First-principles data

We ran HSE06 on r2SCAN geometries on a Ga atom (bonded to 4 O; 2.41 Å from the defect) at interstitial H (charge -1; as a hydroxyl; nearest metals Ga at 2.4 Å, Zn at 2.5 Å, In at 2.5 Å, Zn at 3.0 Å and In at 3.0 Å) in low-density amorphous InGaZnO4 (4.75 g/cm³) (remark: such values missed their lab check; a learned potential made the glass; it may ionize in a larger cell; metals trap two of the electrons, and in HSE06 such forms are almost never as stable as charge +1; the sign means little, as η is near 1) and found that its gallium-71 quadrupolar coupling C_Q is -25.2 MHz.
We ran r2SCAN with semicore states on a Ga atom (bonded to 4 O at 1.84 to 1.89 Å) in amorphous indium gallium oxide with an atomic In:Ga ratio of 1:1 (no defects, quench #3) (remark: such values missed their lab check; a learned potential made the glass) and found that its gallium-71 quadrupolar coupling C_Q is 14.6 MHz.
When a Ga atom (bonded to 5 O; 3.93 Å from the defect) at an O vacancy holding one H (charge +1; as H on metal; the missing O was bonded to 3 Ga; nearest metals Ga at 1.7 Å, Ga at 1.9 Å, Ga at 2.5 Å, Ga at 3.1 Å and Ga at 3.5 Å) in amorphous form of Ga2O3 is calculated with HSE06 on r2SCAN geometries (remark: such values missed their lab check; a learned potential made the glass), the gallium-71 quadrupolar coupling C_Q is -12.9 MHz.
We ran HSE06 on r2SCAN geometries on a Ga atom (with a share of the trapped electrons; neighbours O at 1.87, 1.91 and 1.97 Å; nearest metal Ga at 2.54 Å; 3.46 Å from the defect) at interstitial H (charge -1; as a hydroxyl; nearest metals Ga at 2.4 Å, In at 2.7 Å, In at 2.8 Å, Ga at 3.1 Å and Zn at 3.4 Å) in amorphous In-Ga-Zn oxide (In:Ga:Zn = 1:3:2) (remark: such values missed their lab check; a learned potential made the glass; metals trap two of the electrons, and in HSE06 such forms are almost never as stable as charge +1; the sign means little, as η is near 1) and found that its gallium-71 quadrupolar coupling C_Q is 18.8 MHz and its η (EFG) is 0.95.
We ran r2SCAN meta-GGA on a Ga atom (bonded to 4 O; 3.33 Å from the defect) at an O vacancy holding one H (charge -1; as H on metal; the missing O was bonded to 1 In and 2 Ga; nearest metals Ga at 1.7 Å, In at 1.8 Å, Ga at 2.3 Å, Ga at 3.2 Å and Ga at 3.3 Å) in amorphous In-Ga-Zn oxide (In:Ga:Zn = 1:4:1) (remark: such values missed their lab check; a learned potential made the glass; metals trap two of the electrons, and in HSE06 such forms are almost never as stable as charge +1) and found that its gallium-71 quadrupolar coupling C_Q is 18.2 MHz and its η (EFG) is 0.56.